* karrooite (MgTi2O5), under biaxial strain of +2% in the (001) plane: DFT (PBE) strain energy per atom 9.697 meV atom⁻¹, mean in-plane stress σ∥ (positive = tensile) 6.589 GPa
* Al1 Cu2 Sb1 (Pmn21, no. 31), uniaxially strained by +3% along [001]: DFT (PBE) lattice parameter a 4.073 angstrom, unit-cell edge length b 6.436 angstrom, unit-cell edge length c 5.190 angstrom, calculated density 6.733 g/cm3, mean distance to the closest neighbouring atom 2.580 angstrom, minimum distance from Al to its nearest neighbors 2.524 angstrom